Calculated properties

* Hf2ZrTiN (P4/mmm, no. 123): r²SCAN electrons per atom (filled shells, N 2p) 4.1, band centre from the Fermi level (filled shells, N 2p) -4.92 eV
* CuAu4Al (Cmmm, no. 65): r²SCAN unscreened plasma energy of free electrons 7.62 eV, least unscreened plasma energy over polarisations 7.14 eV, plasmonic quality −ε1/ε2 at 633 nm 2.5, sunlight absorbed by an opaque piece 19 %, daylight through a 10 nm film 40 %, width of hyperbolic range 0.00 eV